Calculated properties

α-germanium telluride (R3m, No. 160), (11-20)-oriented surface, 8.3 Å thick film | DFT (PBEsol) | surface energy per unit area 0.32 J/m²
TiGe2O6 (C2), (001) surface, 5.8 Å film | LAK (remark: doubtful: it includes the strain energy of another functional's geometry) | surface energy per unit area 1.62 J/m²
thortveitite-type cadmium pyrovanadate, (110)-oriented surface, 10.9 Å thick film | DFT (PBE) (remark: doubtful: it includes the strain energy of another functional's geometry) | surface energy per unit area 0.31 J/m²
PdNiSi2 (Pmn21, No. 31), (100)-oriented surface, 10.1 Å thick film | MACE-MPA-0 (machine-learned potential) | surface energy per unit area 1.54 J/m²
TaNbW3 (I4mm, No. 107), (110)-oriented surface, 9.1 Å thick film | DFT (PBEsol) (remark: doubtful: it includes the strain energy of another functional's geometry) | surface energy per unit area 3.22 J/m²
ilmenite zinc metastannate, (0001)-oriented surface, 4.7 Å thick film | DFT (PBEsol) | surface energy per unit area 0.46 J/m²
ordered In0.4Ga0.4Al0.2Sb (R3m, No. 160), (11-20)-oriented surface, 9.0 Å thick film | BLYP (remark: doubtful: it includes the strain energy of another functional's geometry) | surface energy per unit area 0.26 J/m²
AgGaO2 (P3m1), (11-20) surface, 9.3 Å film | MACE-MPA-0 (machine-learned potential) (remark: doubtful: the cells may differ in a second way, such as a distortion that only some of them made, so their differences needn't come from the stated change) | surface energy per unit area -0.42 J/m²